Calculated properties

formula & space group & system & method & largest shift of a host atom [Å] \\
\hline
CaCd2As2 & P-3m1 & neutral Cd interstitial, 30-atom cell & DFT (PBE) & 0.158 \\
GaAl3N4 & R-3m & neutral O interstitial, 32-atom cell & DFT (PBE) & 0.699 \\
Nb2InScO8 & P2, No. 3 & neutral F at an interstitial site, 24-atom cell & DFT (PBEsol) & 1.044 \\
m-NbLaO4 & - & neutral Nb interstitial, 24-atom cell & DFT (PBEsol) & 0.312 \\
AlB2-type MnB2 & - & neutral H at an interstitial site, 24-atom cell & r2SCAN meta-GGA & 0.040 \\
SiO2 & P1 & neutral H interstitial, 24-atom cell & DFT (PBE) & 0.003 \\
InGaSe2 & P-6m2 & neutral F interstitial, 32-atom cell & PBE+D3(BJ) & 0.087 \\
alpha-Al & - & neutral O at an interstitial site, 27-atom cell & DFT (PBE) & 0.135 \\
AgP2 & P21/c, No. 14 & neutral Ag interstitial, 24-atom cell & DFT (PBE) & 0.761 \\
Cu3InO2 & R-3m, No. 166 & neutral In monovacancy, 24-atom cell & DFT (PBEsol) & 0.108 \\
GaIn4As5 & Cm, No. 8 & neutral In interstitial, 30-atom cell & DFT (PBE) & 0.179 \\
WSiC2 & P3m1, No. 156 & neutral Li at an interstitial site, 32-atom cell & DFT (PBEsol) & 0.157 \\
LiSi2N3 & Cmc21, No. 36 & neutral H at an interstitial site, 36-atom cell & r2SCAN meta-GGA & 0.513 \\
AlIn2P3 & P3m1, No. 156 & neutral Ar at an interstitial site, 24-atom cell & r2SCAN meta-GGA & 1.516 \\
LaZn2 & Fd-3m, No. 227 & neutral H at an interstitial site, 24-atom cell & DFT (PBE) & 0.189 \\
ZnLiSb & Cmc21, No. 36 & neutral Zn interstitial, 24-atom cell & DFT-LDA & 2.161 \\
PdSe2 & Pbca, No. 61 & neutral Se interstitial, 24-atom cell & r2SCAN+rVV10 & 0.975 \\
alpha-GaLiO2 & - & neutral H at an interstitial site, 28-atom cell & DFT-LDA & 0.289 \\
SnGe3Si2N8 & Imm2 & neutral Li interstitial, 28-atom cell & r2SCAN meta-GGA & 0.270 \\
CuAg3I4 & P-43m, No. 215 & neutral H at an interstitial site, 32-atom cell & DFT (PBE) & 1.232 \\
Zn4Mg2Se3Te3 & P3m1, No. 156 & neutral Mg interstitial, 36-atom cell & DFT (PBEsol) & 2.702 \\
K2RhF6 & P-3m1 & neutral H interstitial, 27-atom cell & r2SCAN meta-GGA & 0.365 \\
PbGeO4 & Cmmm, No. 65 & neutral O monovacancy (3-fold site), 24-atom cell & DFT (PBE) & 0.266 \\
ReMoS3Te & P3m1, No. 156 & neutral Te interstitial, 24-atom cell & PBE+D3(BJ) & 3.058 \\
Al5GaAs6 & Cm, No. 8 & neutral H at an interstitial site, 36-atom cell & DFT (PBE) & 0.510 \\
CoTiGe & P31m, No. 157 & neutral B at an interstitial site, 27-atom cell & DFT (PBE) & 0.270 \\
GeSi3 & Cmcm & neutral Si interstitial, 32-atom cell & DFT (PBEsol) & 0.121 \\
Ge3Si7 & P1 & neutral Si interstitial, 30-atom cell & DFT (PBE) & 0.274 \\
PbSb2O6-type SrSb2O6 & P-31m & neutral Sb interstitial, 27-atom cell & DFT (PBE) & 2.014 \\
NbTaVC3 & P3m1, No. 156 & neutral C interstitial, 24-atom cell & DFT-LDA & 0.554 \\
2H-MoS2 & P63/mmc & neutral H interstitial, under +2.4% of biaxial strain in the (0001) plane, 24-atom cell & PBE+D3(BJ) & 0.054 \\
In3Ga9Te2SeS9 & P31m & neutral In interstitial, 24-atom cell & PBE+D3(BJ) & 0.442 \\